- LaMnRhGe2 [#119], neutral vacant Rh site, 30-atom cell, from the pure elements: DFT (r2SCAN) (remark: doubtful: it includes the strain energy of another functional's geometry) defect formation energy 2.06 eV
- B2Al8P2SbAs7 [#6]: hybrid DFT (HSE06) (remark: doubtful: it includes the strain energy of another functional's geometry) energy of mixing from BAl4PSb4 and BAl4PAs4 in the R3m structure 30.43 meV/atom
- TiTaMo2 [Cmcm], (001) surface, 9.0 Å film: r²SCAN+SOC density of states within about 0.2 eV of the Fermi level 0.967 states/eV per atom
- Cu2BeGeSe3Te [#8]: vdW-DF3-opt2 density of states within about 0.4 eV of the Fermi level 0.217 states/eV per atom
- TiNb2Mn3(110) [#123], 6.4 Å film: mBEEF (remark: doubtful) net moment 0.66 μB per atom
- Ag7Cu2(001) [#2], 12.0 Å film: DFT (r2SCAN) density of states within about 0.2 eV of the Fermi level 0.238 states/eV per atom
- RbCuO2 [Cmcm], (100) surface, 4.9 Å film: HISS ionization potential 4.88 eV
- InTaO3(110) [#12], 12.5 Å film: MS1 electron affinity 3.68 eV
- GdZnSn2 [P4/nmm], (101) surface, 11.9 Å film: DFT (r2SCAN) work function 4.46 eV
- Nb8Ru [#139]: DFT (PBEsol) energy of formation -0.12 eV per atom
- HfTi7C2N2 [#25], neutral antisite N on the C sublattice (site 1 of 2), 36-atom cell: DFT (PBEsol) density of states within about 0.4 eV of the Fermi level 0.569 states/eV per atom
- CoPdNi14 [#38], neutral vacant Ni site (site 3 of 7), 48-atom cell, from the pure elements: PET-OMat-S (machine-learned potential) defect formation energy 1.56 eV
- Ac2MnO2Se2 [P-1], neutral Ac vacancy, 28-atom cell: DFT (PBEsol) net spin moment of the cell 1 μB, largest spin moment on one atom 3.800 μB
- Pd4Au3, thin (001)-oriented layer, about 10 Å thick ({110} on the underlying cubic axes), with Ni for the outermost Pd: hybrid DFT (HSE06) computed band gap 0.00 eV
- Mg6IrZn [#139]: PET-OMat-S (machine-learned potential) elastic constant C44 52.19 GPa, Poisson's ratio (Hill average) 0.298
- SrSc2O4 [#227]: LMBJ computed widest gap near the Fermi level 5.145 eV, computed gap between filled and empty levels 5.145 eV
- HfNiCuIn [#164], neutral antisite Ni on the Cu sublattice, 32-atom cell: DFT (r2SCAN) mean outward shift of the defect site's first shell of neighbours -0.025 Å, largest shift of a host atom 0.099 Å
- BaSrZnAl [#160]: DFT (PBEsol) volume 36.4 Å³ per atom
- CdBe2S3 [#9]: DFT (r2SCAN) energy of formation -1.03 eV per atom
- Ni6ZnSn [#187], neutral antisite Zn on the Ni sublattice (site 1 of 2), 24-atom cell: r²SCAN+rVV10 density of states within about 0.4 eV of the Fermi level 0.858 states/eV per atom, largest spin moment on one atom 0.227 μB
- Fe3CoSi4 [#146]: DFT (PBEsol) density of states within about 0.4 eV of the Fermi level 0.780 states/eV per atom, spin polarisation near the Fermi level -2.67 %, largest spin moment on one atom 0.488 μB
- La6Sb3As2Te [#12]: TM density of states within about 0.4 eV of the Fermi level 0.258 states/eV per atom
- AgInSTe [#9]: PET-OMat-S+D3(BJ) (machine-learned potential) bulk modulus 45 GPa
- Ca4BiSb3O14 [C2/m]: DFT (PBEsol) energy of formation -2.14 eV per atom
- RhPd5(010) [#65], 11.6 Å film: DFT (r2SCAN) mean distance to the nearest neighbour 2.720 Å, distance between the film's outermost nuclei 9.624 Å, shortest distance between two atoms 2.714 Å
- Fe2Ni3 [C2/m]: WC density of states within about 0.4 eV of the Fermi level 0.980 states/eV per atom, spin polarisation near the Fermi level -54.07 %, largest spin moment on one atom 2.678 μB
- Mg2Au4AgAl(11-20) [#166], 4.5 Å film: HSEsol density of states within about 0.2 eV of the Fermi level 0.331 states/eV per atom
- Pb4Cd2O4BrCl3 [P1]: B3PW91 (remark: doubtful: it includes the strain energy of another functional's geometry) energy of mixing from Pb2CdO2Cl2 and Pb2CdO2Br2 in the C2/m structure 1.131 meV/atom
- KMo2O2Cl7 [C2/c]: WC (remark: doubtful) computed widest gap near the Fermi level 1.211 eV
- K2NiCl4 [#139]: DFT (PBEsol) net moment 0.03 μB per atom
- TiMnGaC(10-10) [#186], 10.2 Å film: DFT (PBEsol) (remark: doubtful) net moment 0.25 μB per atom
- In6Ga2PtO8 [#225]: DFT (PBEsol) bulk modulus 138 GPa